Simulation summary

formula, symmetry, case, functional, remark, result
Cd2BeO3, "Cmc21, #36", -, r²SCAN+D3(BJ)-ATM, -, average volume per atom 12.0 A^3/atom
Al4Cu3Ru, "P4/mmm, #123", "V_Cu^0 (site 2 of 3), 32 atoms per supercell", HSE06 hybrid DFT, -, electronic density of states near the Fermi level (within about 0.4 eV) 0.277 states/eV per atom
Zn2Hf3, "P4/mmm, #123", -, r²SCAN+SOC, -, electronic density of states near the Fermi level (within about 0.2 eV) 0.545 states/eV per atom
NbBiBa2O6, "C2/m, #12", -, GGA-PBEsol, doubtful, directionally averaged hole effective mass (harmonic mean) 0.398 m₀
Zr2Pd9Ge, P4/mmm, "neutral Ge-on-Pd antisite (site 2 of 4), 24-atom cell", optPBE-vdW, -, electronic density of states near the Fermi level (within about 0.4 eV) 0.518 states/eV per atom
ZnCaSr4, "P4/mmm, #123", "(110) face, 11.1 Å slab", GGA-PBEsol, -, average nearest-neighbor distance 3.563 Å; extent of the slab's atomic coordinates along the surface normal 8.658 Å; separation of the closest pair of atoms 3.161 Å
CV2, -, "thin film exposing the (110) face, about 7 Å thick, with titanium in place of the outermost vanadium", HSE06 hybrid DFT, -, vacuum work function 2.71 eV
Hf5Te4, I4/m, "Pt substituting for Hf (12-fold site), 10% Pt", SCAN, -, electronic density of states near the Fermi level (within about 0.4 eV) 0.541 states/eV per atom
TiHf3S3Se5, "Pm, #6", "isolated sheet, 1-layer-thick film", PET-MAD-S 1.6+D3(BJ) (machine-learned potential), -, cleavage energy Ecl 0.37 J/m²
Ba3P2O2Se6, "P-3m1, #164", -, GGA-PBEsol, -, average volume per atom 26.7 A^3/atom
Al3Ru5Ta2, "P-1, #2", -, r2SCAN meta-GGA, -, electronic density of states near the Fermi level (within about 0.4 eV) 0.378 states/eV per atom
AlGa5P5As, "P3m1, #156", "N_P (site 1 of 5), 1 out of 15", PBEsol+D3, -, theoretical widest gap in the density of states around EF 0.268 eV; theoretical energy gap between occupied and unoccupied states 0.268 eV
BiCuAuIn, "P3m1, #156", "In_Bi^0, 36 atoms per supercell", GGA-PBEsol, -, electronic density of states near the Fermi level (within about 0.4 eV) 0.367 states/eV per atom
InAl4As2Sb3, "Cm, #8", -, GGA-PBEsol, -, average volume per atom 27.7 A^3/atom
Sn4Ir, "P4/nbm, #125", "(100) face, 12.7 Å slab", r2SCAN meta-GGA, -, vacuum work function 4.27 eV
Ba2IrCu, R3m, "Pt substituting for Cu, 1 in 7", GGA-PBEsol, -, electronic density of states near the Fermi level (within about 0.4 eV) 0.676 states/eV per atom
tellurium disulfide, "C2, #5", "isolated sheet, 2L", rev-vdW-DF2, -, directionally averaged hole effective mass (harmonic mean) 0.543 m₀
CuAg2PS4, "I-4, #82", "(100) face, 11.1 Å slab", r2SCAN meta-GGA, -, electron affinity (EA) 3.95 eV
TiRu2Si, Fm-3m, -, SevenNet-l3i5 (machine-learned potential), -, average volume per atom 13.5 A^3/atom
NiPtTi2Si2, "R3m, #160", "Ta_Ti (10-fold site), 1 out of 8", HSE06 hybrid DFT, -, theoretical widest gap in the density of states around EF 1.150 eV; theoretical energy gap between occupied and unoccupied states 0.000 eV
AlIn4P4As, "Imm2, #44", "Cd_In (site 3 of 4), 1 out of 12", DFT-LDA, doubtful: it includes the strain energy of another functional's geometry, substitution energy 1.03 eV
CdPb3S2Se2, "R-3m, #166", -, PET-OMat-S (machine-learned potential), -, average volume per atom 26.8 A^3/atom
In2Fe8ZrHf5, "C2/m, #12", -, PET-OMat-S (machine-learned potential), -, "arithmetic mean of the Voigt and Reuss shear moduli 83.33 GPa; Young's modulus (Voigt–Reuss–Hill average) 212.7 GPa; highest Γ-point phonon frequency of the simulation cell 245.4 cm⁻¹; excess enthalpy over a mechanical mixture of R-3m Hf3Fe4In and R-3m Zr3Fe4In 5.932 meV per atom; isotropic Poisson ratio (VRH) 0.277; speed of sound (longitudinal, polycrystalline) 4.886 km s⁻¹"
PbSnSSe, R-3m, "(10-10) surface, 6.0 Å film", HISS, doubtful: it includes the strain energy of another functional's geometry, specific surface energy 0.26 J/m²
melilite-type Y2Be2SiO7, -, "(100) face, 7.3 Å slab", r²SCAN+D3(BJ), -, specific surface energy 1.64 J/m²
lithium triniobate, "P21/m, #11", "Cd_Li, 1 out of 4", r2SCAN meta-GGA, -, unit-cell parameter a 3.816 Å; cell length b 8.877 Å; unit-cell parameter c 10.64 Å; mean distance between the dopant and its 3 nearest neighbours 2.044 Å; ΔV_atom/V_atom 2.249 %
Ga2In3Mg4, "C2/m, #12", -, GGA-PBEsol, without LO-TO splitting, top zone-centre optical mode 228 cm⁻¹
In2Ni4Ir2C, "P4/mmm, #123", "V_C^0, 36 atoms per supercell", HSE06 hybrid DFT, -, electronic density of states near the Fermi level (within about 0.4 eV) 0.359 states/eV per atom
LaH2Cl, -, "neutral Cl vacancy in a sheet, 72-atom cell", r²SCAN+D3(BJ), -, total magnetic moment per cell 1 μB; largest local spin magnetic moment μ_spin 0.056 μB
Li4SnSiS6, P1, -, GGA-PBEsol, -, E_f -0.99 eV per atom
Co2AuNaO4, "C2/m, #12", -, SOGGA, doubtful: it includes the strain energy of another functional's geometry, E_f -0.94 eV per atom
Fe2Ni5, C2/m, "(100) surface, 5.0 Å film", r2SCAN meta-GGA, -, electronic density of states near the Fermi level (within about 0.2 eV) 1.015 states/eV per atom; spin polarization P close to the Fermi level -69.60 %; largest local spin magnetic moment μ_spin 3.035 μB